Computed values

compound, space group, method, max. principal BEC of V [e]
orthorhombic CrVO₄, Cmcm, derived from Berry phases for the Born charges (r2SCAN+U), 4.81
PbVO3, P4mm, derived from Berry phases for the Born charges (r2SCAN), 4.21
KGe₂V₃O₉, P6₃/mmc, derived from Berry phases for the Born charges (r2SCAN+U), 4.41
AlVO3, R-3, derived from Berry phases for the Born charges (r2SCAN+U), 3.88